Simulation summary

| formula | symmetry | theory | calculated density [g/cm^3] | mean nearest-neighbor separation [Å] | unit-cell parameter a [Å] | b-axis length [Å] | c [Å] | mean distance between the tin site and the 6 closest atoms [Å] |
|---|---|---|---|---|---|---|---|---|
| orthorhombic ordered Ge₀.₇₅Sn₀.₂₅O₂ | Cmmm | r²SCAN | 6.443 | 1.901 | 6.313 | 6.408 | 5.920 | 2.027 |